Computed values

Na3PS2Se2 in Fmm2, no. 42
functional: HSE03
theoretical lowest direct bandgap: 2.361 eV

MgGeSi2N4 in I-4, no. 82
functional: PBEsol
atomic volume: 11 Å^3/atom

RuIrNi in I4mm
functional: PBE
density of states N(E) averaged over approximately EF ± 0.2 eV: 1.316 states/eV per atom
average Fermi velocity: 3.624 10⁵ m/s

ZrHf2S4Se2 in P3m1, +0.5% biaxial strain in the (0001) plane
functional: PBE+D3(BJ)
a: 3.669 Å
c lattice constant: 17.51 Å
crystal density: 5.972 g/cm³
average nearest-neighbor distance: 2.578 Å
shortest Hf nearest-neighbour distance: 2.541 Å
largest Hf–ligand distance in the first coordination shell: 2.674 Å